{"compound": "TaNiSi", "space_group": "F-43m", "system": "-1% biaxial strain in the (001) plane", "method": "r2SCAN", "remark": "doubtful", "resistivity at 300 K [μΩ cm]": 71.1}
{"compound": "AgMgPdY", "space_group": "F-43m, #216", "method": "r2SCAN", "resistivity at 300 K [μΩ cm]": 23.3}
{"compound": "CaScAs", "space_group": "P4/nmm", "method": "PBEsol", "remark": "doubtful", "resistivity at 300 K [μΩ cm]": 88.6}
{"compound": "AgAl3Ti2", "space_group": "Cmmm, #65", "method": "PBEsol", "resistivity at 300 K [μΩ cm]": 19.5}
{"compound": "MgPdPtSn", "space_group": "F-43m, #216", "system": "in the unit cell of MgPtPdAl", "method": "PBEsol", "resistivity at 300 K [μΩ cm]": 8.5}
{"compound": "NbW3VC5", "space_group": "P3m1", "method": "r2SCAN", "resistivity at 300 K [μΩ cm]": 57.9}
{"compound": "CHfTi2", "space_group": "P6_3/mmc, #194", "system": "in the unit cell of Ti2AlC", "method": "PBEsol", "resistivity at 300 K [μΩ cm]": 28.1}
{"compound": "CNNb2", "space_group": "Pmma, #51", "method": "r2SCAN", "resistivity at 300 K [μΩ cm]": 28.3}
{"compound": "BaGa4", "space_group": "I4/mmm, #139", "method": "PBEsol", "resistivity at 300 K [μΩ cm]": 20.1}
{"compound": "Pt2Sn", "space_group": "I4/mmm, #139", "method": "PBEsol", "resistivity at 300 K [μΩ cm]": 4.9}
{"compound": "rock-salt TiN", "space_group": "Fm-3m", "system": "-2.4% biaxial strain in the (111) plane", "method": "PBEsol", "resistivity at 300 K [μΩ cm]": 12.2, "expt.": "unstrained TiN (Fm-3m): resistivity 25 μΩ cm (bulk)"}
{"compound": "AlGa2Sr4", "space_group": "R-3m, #166", "method": "r2SCAN", "resistivity at 300 K [μΩ cm]": 83.1}
{"compound": "Ni2RuW", "space_group": "I4/mmm, #139", "method": "PBEsol", "resistivity at 300 K [μΩ cm]": 35.0}
{"compound": "AgNiPtZn", "space_group": "I-4m2, #119", "method": "r2SCAN", "resistivity at 300 K [μΩ cm]": 5.8}
{"compound": "GeNi2PY", "space_group": "I4mm, #107", "system": "in the unit cell of YRu2GeP", "method": "PBEsol", "resistivity at 300 K [μΩ cm]": 22.3}
{"compound": "Al3Cu", "space_group": "P2/c, #13", "method": "r2SCAN", "resistivity at 300 K [μΩ cm]": 5.0}
{"compound": "RhZnAl4", "space_group": "I41/amd", "method": "PBEsol", "resistivity at 300 K [μΩ cm]": 10.1}
{"compound": "Ti4Zr", "space_group": "I4/m, #87", "method": "r2SCAN", "resistivity at 300 K [μΩ cm]": 79.6}
{"compound": "PtTi2V2", "space_group": "I4/mmm, #139", "method": "PBEsol", "resistivity at 300 K [μΩ cm]": 36.1}
{"compound": "Mo2Ru5W", "space_group": "Fmm2, #42", "method": "PBEsol", "resistivity at 300 K [μΩ cm]": 25.4}
{"compound": "NiTeZn", "space_group": "F-43m, #216", "method": "r2SCAN", "resistivity at 300 K [μΩ cm]": 26.3}
{"compound": "As2BaHf2", "space_group": "I4/mmm, #139", "method": "r2SCAN", "resistivity at 300 K [μΩ cm]": 41.1}
{"compound": "B2InSSc4", "space_group": "P-6m2, #187", "method": "PBEsol", "resistivity at 300 K [μΩ cm]": 64.6}
{"compound": "Au2In2SbSn", "space_group": "R3m, #160", "method": "PBEsol", "resistivity at 300 K [μΩ cm]": 19.1}
{"compound": "Al2TaZn", "space_group": "P4/mmm, #123", "method": "r2SCAN", "resistivity at 300 K [μΩ cm]": 12.7}
{"compound": "Al3Ge2LiY3", "space_group": "P-62m, #189", "method": "PBEsol", "resistivity at 300 K [μΩ cm]": 33.8}
{"compound": "Al6CaPd", "space_group": "P4/mmm, #123", "method": "PBEsol", "resistivity at 300 K [μΩ cm]": 12.1}
{"compound": "AlB2-type B2Zr", "system": "+1.5% shear, axes [0001] and [1-100]", "method": "r2SCAN", "resistivity at 300 K [μΩ cm]": 5.2, "expt.": "unstrained B2Zr (P6/mmm): resistivity 9.2 μΩ cm (298 K)"}
{"compound": "AsGaNi6", "space_group": "P4/mmm, #123", "method": "PBEsol", "remark": "doubtful", "resistivity at 300 K [μΩ cm]": 42.2}
{"compound": "BaSi2", "space_group": "I4_1/amd, #141", "method": "PBEsol", "resistivity at 300 K [μΩ cm]": 50.4}
{"compound": "Al3Sc2Zn", "space_group": "P6_3/mmc, #194", "method": "r2SCAN", "resistivity at 300 K [μΩ cm]": 31.7}
{"compound": "AlTa3", "space_group": "Cmcm, #63", "method": "PBEsol", "resistivity at 300 K [μΩ cm]": 37.5, "expt.": "AlTa3 (phase not stated): resistivity 489 μΩ cm"}